{"compound": "amorphous SiO2 with 4.1 OH per nm²", "system": "reaction O-H* + O-ZrCl3* → (O)2ZrCl2* + HCl (later ligand exchange; following O-H* + ZrCl4 → O-ZrCl3* + HCl; the grafted Zr is bonded to one O and one OH of the surface), 1.45 nm² cell", "method": "HSE06-D3(BJ)//r2SCAN+rVV10", "remark": "r2SCAN+rVV10 missed its lab check on barriers; a higher saddle may lie on the way; one patch of a glass that a learned potential made; the saddle may be that of another motion", "Ea [eV]": 0.51, "Ea,rev (from adsorbed products) [eV]": 0.00, "overall activation energy, largest rise from any state to a later one, with desorption included [eV]": 0.80}
{"compound": "Si(001)-(2×1) with SB steps having rebonded edges and H passivation away from the reaction site", "system": "reaction Si3H8(g) → Si2H5* + SiH3* (dissociative adsorption) at two neighbouring rebonded atoms at a step's foot (bare Si and bare Si), 4.73 nm² surface cell", "method": "r2SCAN+rVV10", "remark": "this method missed its lab check on barriers; a barrierless path may exist", "ΔE‡ (from the adsorbed state) [eV]": 0.24, "ΔE‡ measured from the infinitely separated reactants [eV]": -0.29, "reverse barrier height Eb,rev [eV]": 2.53, "effective energy barrier (largest climb from any state to any later state on the path) [eV]": 0.24}